monoclinic CuF₅Rh [C2/c, monoclinic] / r2SCAN+U+rVV10 / shortest Cu–F distance 1.91 Å / shortest Rh–F distance 1.97 Å
orthorhombic CoGe₄Y₂ [Amm2, orthorhombic] / r2SCAN meta-GGA / shortest Co–Ge distance 2.28 Å / shortest Ge–Ge bond length 2.58 Å / shortest Y–Ge distance 2.99 Å
tetragonal YZr₈ [I4/mmm, tetragonal] / r2SCAN meta-GGA / shortest Zr–Zr bond length 3.13 Å / shortest Y–Zr distance 3.29 Å
cubic La₄RuZn [F4̄3m, cubic] / r2SCAN meta-GGA / shortest La–Ru distance 2.81 Å / shortest Zn–Zn bond length 2.91 Å / shortest La–Zn distance 3.50 Å
cubic OSr₃Zn [Pm3̄m, cubic] / r2SCAN+rVV10 / shortest Sr–O distance 2.57 Å / shortest Sr–Zn distance 3.63 Å
orthorhombic La₂RuSn₄ [Amm2, orthorhombic] / r2SCAN meta-GGA / shortest Ru–Sn distance 2.58 Å / shortest Sn–Sn bond length 3.04 Å / shortest La–Sn distance 3.30 Å
orthorhombic Cu₂PdSr [Pmmn, orthorhombic] / r2SCAN meta-GGA / shortest Cu–Cu bond length 2.51 Å / shortest Pd–Cu distance 2.53 Å / shortest Sr–Cu distance 3.03 Å
monoclinic Au₂IrLa₄ [C2/m, monoclinic] / r2SCAN meta-GGA / shortest La–Ir distance 2.80 Å / shortest Au–Au bond length 3.05 Å
orthorhombic LiNaPu₂S₄ [Cmcm, orthorhombic] / r2SCAN meta-GGA / shortest Li–S distance 2.37 Å / shortest Pu–S distance 2.78 Å / shortest Na–S distance 2.98 Å
KNiAsF6 [P3] / r2SCAN+U / shortest As–F distance 1.90 Å / shortest Ni–F distance 1.94 Å / shortest K–F distance 2.57 Å
Ba2Ag2Se3 [C2/m] / r2SCAN+rVV10 / shortest Ag–Se distance 2.71 Å / shortest Ba–Se distance 3.20 Å
cubic Br₄Ge₁₉P₄ [P4̄3n, cubic] / r2SCAN meta-GGA / shortest Ge–P distance 2.37 Å / shortest Ge–Ge bond length 2.43 Å / shortest P–Br distance 3.34 Å / shortest Ge–Br distance 3.35 Å
monoclinic LaP₂Ru [P2₁/m, monoclinic] / r2SCAN meta-GGA / shortest P–P bond length 2.32 Å / shortest Ru–P distance 2.32 Å / shortest La–P distance 2.89 Å
monoclinic As₂InK₃O₈ [C2/m, monoclinic] / r2SCAN meta-GGA / shortest As–O distance 1.67 Å / shortest In–O distance 2.16 Å / shortest K–O distance 2.64 Å
tetragonal Al₂TiV₃ [P4/nmm, tetragonal] / r2SCAN meta-GGA / shortest V–V bond length 2.61 Å / shortest Ti–V distance 2.64 Å / shortest V–Al distance 2.70 Å / shortest Ti–Al distance 2.73 Å
NiAgSb4 [P21/c] / r2SCAN meta-GGA / shortest Ni–Sb distance 2.54 Å / shortest Ag–Sb distance 2.77 Å